Simulation summary

ordered Sc2Hf0.5Zr0.5SiO7 (Cm) by SevenNet-l3i5 (machine-learned potential) (remark: without LO-TO splitting) -> highest-frequency Γ mode without LO–TO splitting 1005 cm^-1